{"formula": "rhombohedral Ga4Al3As3Sb4", "sg": "R3m", "xc": "MACE-MPA-0 (machine-learned potential)", "ΔE_f [eV atom⁻¹]": -0.24}
{"formula": "tetragonal Mn3Al4", "sg": "I4/mmm", "xc": "r2SCAN", "net magnetic moment μ [Bohr magnetons per atom]": 1.32}
{"formula": "triclinic copper(II) hexafluorosilicate (CuSiF6)", "sg": "P-1", "xc": "WC", "remark": "doubtful: it includes the strain energy of another functional's geometry", "ΔE_f [eV atom⁻¹]": -2.45}
{"formula": "KCO2H", "sg": "Cmcm", "case": "+2% biaxial strain in the (100) plane", "xc": "HSE06", "distance from potassium to the furthest atom in its first coordination sphere [Å]": 3.609, "relative change in the (100) interplanar spacing [%]": -1.087}